Calculated properties

Task: estimate the DFT (r2SCAN) result for the (10-17) surface plane of Sc4SeS2 (R-3m, No. 166) (Sc termination above S).
Answer: tensile surface stress τ averaged over in-plane directions 1.5 N/m

Q: What does DFT (r2SCAN) give for the (001) surface plane of W3CoB3 (Cmcm, No. 63) (a half layer of Co termination above WB)?
A: The tensile surface stress τ averaged over in-plane directions is 4.2 N/m.

Q: What does DFT (r2SCAN) give for the (010) surface of gamma-TeO2 (P212121) (ending in Te over O)?
A: The tensile surface stress τ averaged over in-plane directions is 0.3 N/m.

Q: What does DFT (r2SCAN) give for the (001) surface of SrAu2Ge2 (I4/mmm) (ending in half a plane of Sr over Ge)?
A: The tensile surface stress τ averaged over in-plane directions is 0.1 N/m.

Q: What does DFT (r2SCAN) give for the (100) surface plane of NbCoAs (Pnma, No. 62) (Nb termination above Co)?
A: The tensile surface stress τ averaged over in-plane directions is -0.6 N/m.

Task: estimate the DFT (r2SCAN) result for the (001) surface of Sr4Cu2Fe3O8Se2 (I4/mmm) (ending in half a plane of Cu over Se).
Answer: tensile surface stress τ averaged over in-plane directions -0.5 N/m

Q: What does r2SCAN+rVV10 give for the (101) surface plane of SbAsS3 (Pnma, No. 62) (S termination above S)?
A: The tensile surface stress τ averaged over in-plane directions is 0.2 N/m.

Q: What does DFT (r2SCAN) give for the (100) surface of CoGa4 (Im-3m) (ending in half a plane of Ga over Co)?
A: The tensile surface stress τ averaged over in-plane directions is -1.2 N/m.

Task: estimate the DFT (r2SCAN) result for the (001) surface plane of SrYBS4 (P2_1/m, No. 11) (Sr termination above S).
Answer: tensile surface stress τ averaged over in-plane directions 0.5 N/m

Q: What does DFT (r2SCAN) give for the (103) surface of LaFe2P2 (I4/mmm) (ending in Fe over P)?
A: The tensile surface stress τ averaged over in-plane directions is 0.2 N/m.

Q: What does r2SCAN+rVV10 give for the (211) surface plane of TlSe-type In0.5Ga0.5Se (InGa termination above Se)?
A: The tensile surface stress τ averaged over in-plane directions is -0.1 N/m.

Q: What does DFT (r2SCAN) give for the (100) surface plane of ordered Cd0.2Zn0.8Se (I-4m2, No. 119) (CdZn4Se5 termination above CdZn4Se5)?
A: The tensile surface stress τ averaged over in-plane directions is 0.3 N/m.

Task: estimate the DFT (r2SCAN) result for the (100) surface plane of HoPtAl (Pnma, No. 62) (Ho termination above Al).
Answer: tensile surface stress τ averaged over in-plane directions 1.4 N/m

Task: estimate the DFT (r2SCAN) result for the (101) surface plane of Ag2CdGeS4 (I-42m, No. 121) (a half layer of Cd termination above S).
Answer: tensile surface stress τ averaged over in-plane directions -0.2 N/m

Task: estimate the DFT (r2SCAN) result for the (100) surface plane of CaIn (Pm-3m, No. 221) (a half layer of Ca termination above In).
Answer: tensile surface stress τ averaged over in-plane directions 0.6 N/m

Q: What does DFT (r2SCAN) give for the (120) surface plane of wurtzite-stannite Cu2MgSiS4 (CuS termination above Mg, S and S)?
A: The tensile surface stress τ averaged over in-plane directions is 0.0 N/m.